Task: estimate the r2SCAN result for an O atom (bonded to 3 In and 1 Zn; 2.68 Å from the defect) at an O vacancy (charge 0; the missing O was bonded to 3 In and 1 Zn; nearest metals Zn at 1.5 Å, In at 2.1 Å, In at 2.1 Å, In at 2.6 Å and In at 3.5 Å) in a-InGaZnO (In:Ga:Zn = 2:1:1) (remark: not checked against measurements; a learned potential made the glass; it may ionize in a larger cell; with the core hole its sign may differ).
Answer: O 1s BE shift (initial state only) vs. mean O BE of the defect-free film -0.12 eV and initial-state oxygen 1s core-electron binding energy minus that of the same atom without the defect 0.30 eV